formula  case  functional  remark  ²⁷Al quadrupolar coupling constant [MHz]  net unpaired spin inside the atomic Voronoi polyhedron [electrons]
w-AlN  complex formed by a H interstitial defect and Hf substituting for Al, charge -1, spin 1/2, about C1 symmetry, nucleus: Al with 4 N at 1.88 to 1.95 Å, 3.01 Å from the atom with the most spin  DD-PBE0 on HSE06 geometries  -  -2.63  0.140
α-Al2O3  complex formed by Ge substituting for Al and C substituting for Al, charge -1, spin 1/2, about C3 symmetry, nucleus: Al with 6 O at 1.84 to 2.00 Å, 4.4 Å from the atom with the most spin, mean of 3 alike  r²SCAN on HSE06 geometries  this charge is never the stable one  3.07  0.002